Computed values

Task: estimate the evGW0@r2SCAN result for cesium lead tribromide in R-3c, No. 167.
Answer: calculated minimum direct band gap 3.354 eV